DFT results

When the recoil ejection of Ga from the surface of reconstructed clean β-Ga$_2$O$_3$(010) (one run with a 15.52 eV kick on the Ga atom 0.29 Å under the highest atom, 4-fold Ga-O bonded to the surface, 25° from the outward normal at a random open azimuth, 1.37 nm² surface cell at 0 K) is calculated with r2SCAN molecular dynamics, the net upward shift of the gallium atom 9.76 fs into the trajectory is 0.57 angstrom, the net upward shift of the gallium atom 19.12 fs into the trajectory is 1.05 angstrom, the net upward shift of the gallium atom 29.64 fs into the trajectory is 1.54 angstrom, the net upward shift of the gallium atom 41.08 fs into the trajectory is 2.01 angstrom, the net upward shift of the gallium atom 55.33 fs into the trajectory is 2.57 angstrom and the net upward shift of the gallium atom 68.4 fs into the trajectory is 3.04 angstrom.